Calculated properties

W_Mo substitutional defect in the outermost plane of the stepped Mo(321) facet by RPBE on rescaled rev-vdW-DF2 geometries (remark: the same calculation in rev-vdW-DF2 missed its lab check on pure metals) -> energy to replace one molybdenum atom with tungsten using the elemental solids as reservoirs 0.34 eV, seg. energy (ref. like site at depth 4.0 Å, negative favors this site) 0.33 eV
reaction Ir(MeCp)(chd)* → Ir(cyclo[C(CH2)CHCHCHCH])(chd)* + H* on Ir(111) precovered with 5.6 NH per nm², 1.61 nm² cell, chd: 1,3-cyclohexadiene by optB88-vdW//rev-vdW-DF2 (remark: the same calculation in rev-vdW-DF2 missed its lab check on clean surfaces' barriers; the layer has a lower arrangement that the search missed; the barrier may be too high, as the path starts above the reactants' lowest state; the search may have missed a lower arrangement of the layer) -> ETS − EIS, with the adsorbed reactant as initial state 1.39 eV, saddle-point energy with respect to the gaseous reactant 0.19 eV
regular Si-Si bond with added H and OH near the interface of nitrided SiO2 on Si(001), 1.2 Å deep in Si, measured from interface 1 by DFT-HSE06 (remark: one site in one model) -> net spin moment of the cell at charge 0 0.00 μB
reaction CH3C* → CH3* + C* on Si-terminated ZrSi2(021) (axes c < a < b) by harmonic transition-state theory on RPBE//rev-vdW-DF2 -> log10(k1/s⁻¹), forward step, T = 200 °C -3.0, log10(k1/s⁻¹), forward step, T = 300 °C -0.3, log10(k1/s⁻¹), forward step, T = 400 °C 1.7, log10 of the backward rate constant in site⁻¹ s⁻¹ at 300 °C and unit coverages -3.2
reaction Sc(acac)3(g) + 3 [Al(CH3)2Cl]2(g) → Al3Sc(s) + 3 Al(acac)Cl2(g) + 4 CH3CCH(g) + 10 H2(g), acac: acetylacetonate by optB88-vdW//rev-vdW-DF2 (remark: this method missed its lab check, putting depositions too far uphill) -> electronic energy of reaction 14.14 eV, thermodynamic driving force as ΔG of reaction at 200 °C, each gas at 1 bar 4.93 eV, thermodynamic driving force as ΔG of reaction at 300 °C, each gas at 1 bar 3.40 eV, thermodynamic driving force as ΔG of reaction at 400 °C, each gas at 1 bar 1.87 eV
clean Si(100)-p(2×2) with buckled dimers, O atom (bonded to H and C) of intact adsorbed HCOOH, adsorbed at a surface density of 0.85 × 10¹⁴ per cm² by r2SCAN+rVV10 (remark: at best metastable, as a reacted form is lower) -> bond distance R(O–H) 0.97 angstrom, bond distance R(O–C) 1.38 angstrom, height h above the top non-H atom of the adsorbate-free slab 2.3 angstrom
H₂O₂ on the bare RuAl(110) surface, molecularly adsorbed at 1.00 per nm² by rev-vdW-DF2 (remark: the same calculation in r2SCAN+rVV10 missed its lab check; at best metastable, as a reacted form is lower in r2SCAN+rVV10) -> adsorption energy, defined as E(adsorbate/surface) − E(surface) − E(free adsorbate) -0.72 eV
substitutional Cl at the O site in a-InGaZnO with In:Ga:Zn = 3:1:1, O site with d(O–Ga) = 1.87 Å and d(O–In) = 2.18, 2.25, 2.30 Å in the defect-free cell by HSE06 (relaxed in HSE06) (remark: a learned potential made the glass; not checked against measurements; one site in one model) -> energy of reaction of ½Cl₂ with the oxygen vacancy of charge 0 to give a filled site of charge +1 (Fermi level at the bottom of the conduction band, negative if energetically favourable) -1.09 eV, energy of reaction of ½Cl₂ with the oxygen vacancy of charge +2 to give a filled site of charge +1 (Fermi level at the bottom of the conduction band, negative if energetically favourable) -1.36 eV
the reaction Ti(NH2)Cl4* + H* → Ti(NH2)Cl3* + HCl* on N/Ti-terminated TiN(100) by optB88-vdW//rev-vdW-DF2 (remark: the same calculation in rev-vdW-DF2 missed its lab check; only an estimate, as no saddle converged; a reactant or product has no intact minimum) -> transition-state energy relative to the separately adsorbed reactants 1.69 eV
S-for-Se substitution in a freestanding monolayer of GaSe by r2SCAN+rVV10 -> equilibrium charge state at midgap 0.00 e
surface-bound CH₃ on the mixed Ru/Si-terminated (110) plane of RuSi with the CsCl crystal structure, lateral cell area: 0.97 nm² by optB88-vdW//rev-vdW-DF2 (remark: not checked against measurements) -> mean adsorption energy per adsorbate at 1.0 per nm² (negative values mean binding) -1.80 eV, mean adsorption energy per adsorbate at 4.1 per nm² (negative values mean binding) -1.84 eV, mean adsorption energy per adsorbate at 6.2 per nm² (negative values mean binding) -1.79 eV, mean adsorption energy per adsorbate at 7.2 per nm² (negative values mean binding) -1.81 eV, mean adsorption energy per adsorbate at 8.2 per nm² (negative values mean binding) -1.77 eV, mean adsorption energy per adsorbate at 9.3 per nm² (negative values mean binding) -1.67 eV
amorphous Al2O3 with 7.2 OH per nm², Mo(CO)6 adsorbed on a full inhibitor layer of butyl(dimethylamino)dimethylsilane (bound by SiMe2(nBu)(NMe2) + H* → SiC6H15* + C2H7N; 2.7 per nm²), less one molecule per cell,, 1.11 nm² cell by transition-state theory on optB88-vdW//r2SCAN+rVV10 (remark: not checked against measurements; one patch of a glass that a learned potential made; the reference layer relaxed to a lower form; the slab has a lower form; with estimated vibrations) -> Arrhenius activation energy of molecular desorption at 250 °C 0.53 eV, 150 °C rate constant for desorption as the intact molecule, as log10(k/s⁻¹) 10.1, 250 °C rate constant for desorption as the intact molecule, as log10(k/s⁻¹) 11.3, 350 °C rate constant for desorption as the intact molecule, as log10(k/s⁻¹) 12.1
aqueous reaction with reactants Si(CH₃)(OSiH₃)₃ and H₂O₂ and products Si(OCH₃)(OSiH₃)₃ and H₂O, in pure water, 1 M undissociated molecules, continuum solvation only by LC-ωPBE-D3(BJ)/SMD//B3LYP-D4 (remark: checked against only a few measurements) -> ΔG_rxn at 25 °C -321.5 kJ mol⁻¹
hydroxylated m-ZrO₂(1̄11) with 4.5 bridging OH/nm², MoO2Cl2 adsorbed on a full inhibitor layer of butanethiol (bound by BuSH + OH* → C4H9S* + H2O; 3.0 per nm²), less one molecule per cell,, slab cell with a surface area of 1.33 nm² by transition-state theory on optB88-vdW//r2SCAN+rVV10 (remark: not checked against measurements; with estimated vibrations) -> Arrhenius activation energy of molecular desorption at 400 °C 2.09 eV, 250 °C rate constant for desorption as the intact molecule, as log10(k/s⁻¹) -1.5, 400 °C rate constant for desorption as the intact molecule, as log10(k/s⁻¹) 3.0, 550 °C rate constant for desorption as the intact molecule, as log10(k/s⁻¹) 5.9
the Ti adatom on Si-terminated C49 TiSi2(021), ideal cut by DFT-r2SCAN (remark: not checked against measurements; a lower path may exist; uses lower magnetic states in which it wasn't relaxed; another, rearranged cut of this plane is lower; this ideal face wouldn't be stable in equilibrium) -> Vineyard pre-exponential factor of the jump rate across [100] 5.7 THz, unstable-mode frequency at the saddle point, across [100] (magnitude) 1.9 THz
tetragonal (P42/nmc) Hf0.5Zr0.5O2 with Ce on 6.25% of the cation sites, clamped to the polar phase's (111) plane at -1% biaxial strain, in its own lowest orientation, one quasi-random Hf15Zr15Ce2O64 cell by r2SCAN+rVV10 (remark: not checked against measurements) -> shortest pseudocubic lattice parameter 5.074 angstrom, intermediate pseudocubic lattice constant 5.081 angstrom, pseudocubic long-axis length 5.209 angstrom
Cu (Fm-3m), Mo-F pair (Mo on Cu's site and F on Cu's site), 108-site supercell, 4.14 Å apart, on lattice sites 3.57 Å apart, sharing no host neighbours by DFT-r2SCAN (remark: this method missed its lab check on indium's pairs in Cu and Ag) -> binding energy (positive for attraction) -0.035 eV
amorphous GaZnO_x (Ga/Zn = 5/1), O atom (neighbours Ga at 1.79 Å (which has 3 O), Ga at 1.92 Å (5 O), Ga at 2.02 Å (5 O); 3.16 Å from the defect) at an O vacancy holding one H (charge 0; as H on metal; the missing O was bonded to 2 Ga and 1 Zn; nearest metals Ga at 1.8 Å, Ga at 2.0 Å, Zn at 2.4 Å, Ga at 3.1 Å and Ga at 3.1 Å) by DFT-r2SCAN (remark: not checked against measurements; a learned potential made the glass; this form is never the stable one in HSE06) -> ¹⁷O isotropic hyperfine coupling constant -34.9 MHz, principal value of A(¹⁷O) with the smallest magnitude -17.5 MHz, intermediate-magnitude principal value of the ¹⁷O hyperfine tensor -18.1 MHz, ¹⁷O hyperfine tensor eigenvalue of greatest magnitude -69.2 MHz
gas-phase ligand exchange WH2Cp2 + Zn(C2H5)2 → WH(C2H5)Cp2 + ZnH(C2H5) by PBE0-D3(BJ)//ωB97X-D3(BJ) (remark: not checked against measurements) -> enthalpy change from reactants to products at 298 K 46.7 kJ mol⁻¹
CoSi (P213), O trapped at a vacancy of Si by DFT-r2SCAN (remark: not checked against measurements) -> log₁₀ cv for 50% O trapping at 100 °C (cv in vacancies per host atom) -29.0, log₁₀ cv for 50% O trapping at 400 °C (cv in vacancies per host atom) -16.3, log₁₀ cv for 50% O trapping at 800 °C (cv in vacancies per host atom) -10.5
an O vacancy near the interface of amorphous SiO2 on amorphous InGaZnO4, 1.3 Å into the amorphous InGaZnO4 from interface 1 by HISS (remark: one site in one model; shallow levels aren't counted; a lower structure may be missing) -> stable charge state at the VBM of amorphous InGaZnO₄ 2 e, stable charge state with the Fermi level at the conduction band minimum of a-InGaZnO₄ 0.00 e
gaseous TaH5, name: tantalum pentahydride by ωB97M-V//ωB97X-D3(BJ) -> weight of Ta-centered 5d orbitals in the relaxed anion's excess-electron orbital 99 %, root-mean-square (RMS) radius of the orbital occupied by the extra electron in the geometry-optimized anion 1.4 angstrom
InGaZnO₄ with an amorphous structure, O atom (neighbours Ga at 1.88 Å (which has 4 O), Ga at 1.96 Å (4 O), In at 2.16 Å (6 O), In at 2.44 Å (4 O); 4.36 Å from the defect) at an O vacancy holding one H (charge 0; as H on metal; the missing O was bonded to 1 Ga and 2 Zn; nearest metals Ga at 1.7 Å, Zn at 2.1 Å, In at 2.6 Å, Zn at 3.0 Å and Zn at 3.4 Å) by HSE06 on r2SCAN geometries (remark: not checked against measurements; a learned potential made the glass; this form is never the stable one in HSE06) -> ¹⁷O isotropic hyperfine coupling constant -90.0 MHz, principal value of A(¹⁷O) with the smallest magnitude -79.0 MHz, intermediate-magnitude principal value of the ¹⁷O hyperfine tensor -79.0 MHz, ¹⁷O hyperfine tensor eigenvalue of greatest magnitude -111 MHz
cristobalite-like GeSe₂ (I4̄2d), substitutional B impurity at the Se site (B(Se)) by DFT-HSE06 (remark: the host's gap may be too narrow) -> (-/3-) charge transition level above the VBM 2.06 eV, (-/3-) charge transition level below the CBM 0.43 eV
the gas-phase ion-pair formation e⁻ + Si(OSiH3) → Si⁺ + SiH3O⁻ + e⁻ by PBE0-D3(BJ)//ωB97X-D3(BJ) (remark: not checked against measurements) -> thermochemical onset at 0 K 10.20 eV
Br-substituted a-HfO₂, 1.7 of the initial 6.7 OH per nm² exchanged for Br, A = 1.20 nm² per surface cell by r2SCAN+rVV10 (remark: a rebuilt layer, which a real surface needn't reach; one patch of a glass that a learned potential made) -> vacuum-level shift ΔE_vac from the unmodified surface, with the slab-interior potential as reference 1.00 eV
uncovered, distorted (100) face of TaN in its cubic phase, C atom (in CH3In; bonded to 3 H and In) of reacted InMe3 (split into CH3In (on Ta) and 2 × CH3 (on Ta)), adsorbed at a surface density of 0.65 × 10¹⁴ per cm² by r2SCAN on r2SCAN+rVV10 geometries (remark: the thin slab distorts; the surface is metastable, as it has a lower form; other products may be lower; the hole is probably overscreened in this small cell; a charge-transfer final state, so the main line may lie higher) -> Q_Bader of C (final state, incl. core-hole charge) -1.22 e, increase in the adsorbate's Bader electron population with the core hole (an overestimate of the charge transfer) 0.71
freestanding TiS₃ monolayer with one inner S atom replaced by N by r2SCAN+rVV10 + SOC (remark: such values missed their lab check) -> (+/0) charge transition level above the VBM -0.35 eV, donor ionization energy (+/0) 0.87 eV, (+1/0) transition level referenced to vacuum -5.93 eV, acceptor ionization energy (0/-) 0.46 eV, (0/-) charge transition level below the CBM 0.05 eV, (0/-1) transition level referenced to vacuum -5.12 eV
gas-phase ion-pair formation e⁻ + Hacac → acac⁺ (rearranged) + H⁻ + e⁻, parent molecule: acetylacetone (enol), acac: the neutral radical of the acetylacetonato ligand by ωB97M-V//ωB97X-D3(BJ) (remark: not checked against measurements) -> thermochemical onset at 0 K 11.56 eV
Ge + Lu system (two neutral atoms in free space), lowest state identified, atoms colliding head-on, vs. initial relative kinetic energy by scalar-relativistic Hartree-Fock (remark: not checked against measurements) -> classical turning point at 1 eV 2.122 angstrom, classical turning point at 3 eV 1.983 angstrom, classical turning point at 10 eV 1.691 angstrom, classical turning point at 30 eV 1.416 angstrom, classical turning point at 100 eV 1.130 angstrom, classical turning point at 300 eV 0.886 angstrom
β-Si₃N₄ (0001) facet functionalized with NH₂ at 6.0/nm² and NH at 6.0/nm², Xe atom (no bond to the surface) of reacted XeF2 (split into Xe (with no bond to the surface), F (with no bond to the surface) and F (on Si)), adsorbed at a surface density of 0.67 × 10¹⁴ per cm² by PBEsol ΔSCF on r2SCAN+rVV10 geometries (remark: its lab check passed, but had no case like this; other products may be lower) -> Xe 3d5/2 XPS peak position on a binding-energy scale zeroed at the adsorbate-free surface's vacuum level and calibrated with one measured line 674.28 eV
P42/nmc tetragonal ZrO₂:N (6.25% of anion sites) with charge-compensating V_O (3.12% of O sites), Zr₃₂O₅₈N₄ supercell, zero stress by DFT (LDA) (remark: the same calculation in r2SCAN+rVV10 missed its lab check; the polar phase is strongly distorted; a more distorted form of the stress-free polar phase is lower) -> energy relative to the polar orthorhombic Pca2_1 phase -37.8 meV per formula unit